Q: What does PBEsol give for Ruddlesden-Popper Sr2TiO4 with 4 Ba for Sr in 4 formula units (lowest arrangement found, stress-free, space group P4/nmm, the ideal Ruddlesden-Popper cell's axes a ≤ b) (remark: the same calculation in r2SCAN+rVV10 missed its lab check)?
A: The wavenumber of the soft transverse optical phonon polarised along a is 80 cm^-1, the b-axis soft-mode frequency is 80 cm^-1, the c-axis soft-mode frequency is 201 cm^-1, the soft-mode fraction of the ionic dielectric tensor component ε_ion,aa is 0.58, the soft-mode fraction of the ionic dielectric tensor component ε_ion,bb is 0.58 and the soft-mode dielectric strength normalised to the sum over all polar phonons (E ∥ c) is 0.38.

Task: estimate the PBEsol result for anatase TiO2 co-doped with 1 La on Ti and 1 F on O sites per 8 formula units (most stable configuration found, fully relaxed cell, P1 symmetry, ideal anatase axes with a ≤ b) (remark: the same calculation in r2SCAN+rVV10 missed its lab check; functionals give different space groups; the cell is polar, so this may be a frozen ferroelectric's response).
Answer: wavenumber of the soft transverse optical phonon polarised along a 128 cm^-1, b-axis soft-mode frequency 49 cm^-1, c-axis soft-mode frequency 235 cm^-1, soft-mode fraction of the ionic dielectric tensor component ε_ion,aa 0.13, soft-mode fraction of the ionic dielectric tensor component ε_ion,bb 0.17 and soft-mode dielectric strength normalised to the sum over all polar phonons (E ∥ c) 0.13

Task: estimate the PBEsol result for rutile-phase TiO2 with 1 substitutional Zr on the Ti sublattice per 8-formula-unit supercell ((110) layer lattice-matched to IrO2 by in-plane strain, Cm symmetry, axes labeled as in ideal rutile with a no longer than b) (remark: the same calculation in r2SCAN+rVV10 missed its lab check; for one orientation of the dopants; the cell is polar, so this may be a frozen ferroelectric's response; its symmetry isn't settled; r2SCAN+rVV10 missed a lab check of how strain shifts anatase's soft mode; undoped rutile TiO2 comes out much too soft).
Answer: wavenumber of the soft transverse optical phonon polarised along a -9 cm^-1, b-axis soft-mode frequency -9 cm^-1, c-axis soft-mode frequency 29 cm^-1, soft-mode fraction of the ionic dielectric tensor component ε_ion,aa 0.80, soft-mode fraction of the ionic dielectric tensor component ε_ion,bb 0.80 and soft-mode dielectric strength normalised to the sum over all polar phonons (E ∥ c) 0.22

Task: estimate the LDA result for CaZrO3 crystallized in a perovskite lattice (+2% biaxial strain in the (110) film plane, Pnma symmetry, axes of the pseudocubic cell with a ≤ b) (remark: the same calculation in r2SCAN+rVV10 missed its lab check; r2SCAN+rVV10 missed a lab check of how strain shifts anatase's soft mode).
Answer: wavenumber of the soft transverse optical phonon polarised along a 170 cm^-1, b-axis soft-mode frequency 170 cm^-1, c-axis soft-mode frequency 75 cm^-1, soft-mode fraction of the ionic dielectric tensor component ε_ion,aa 0.17, soft-mode fraction of the ionic dielectric tensor component ε_ion,bb 0.17 and soft-mode dielectric strength normalised to the sum over all polar phonons (E ∥ c) 0.72